Within r2SCAN, KPa2P3 (P-3m1) is found to have a heat of formation of -1.17 eV per atom.

Within r2SCAN, CsTi2W9Si22N44 (Pm, monoclinic) is found to have a heat of formation of -1.13 eV per atom.

Within an estimate of Ce³⁺'s light (r2SCAN+U ΔSCF and a learned potential's force constants), Rb3GdSc2O6 (C2/m) is found to have an estimated ΔE_Stokes(Ce³⁺) of 0.32 eV and an estimated FWHM of each of the two Ce³⁺ emission bands at 300 K of 249 meV.

BiIn2O2F5 (Cmc2_1, orthorhombic) was studied in HSE06, where its theoretical VBM–CBM gap equals 3.42 eV.

Within HSE06, CsSeS3 (P1, triclinic) is found to have a theoretical VBM–CBM gap of 2.09 eV.

The (11-1) surface of Na4Al3HSi3O14 (Cc) was studied in r2SCAN (remark: may be polar), where its surface energy equals 1.30 J m⁻².

Ir36Zn21Al12Si3H (Cm, monoclinic) (without spin polarization) was studied in r2SCAN, where its theoretical density equals 14.93 g/cm^3, its crystal binding energy relative to isolated atoms equals 5.32 eV per atom and its N(E_F) equals 0.209 per eV per atom.

Ba2SrIrO6 (C2/m, monoclinic) was studied in r2SCAN, with HSE06's ε∞, where its highest zone-centre vibrational frequency including the LO shift equals 755 1/cm.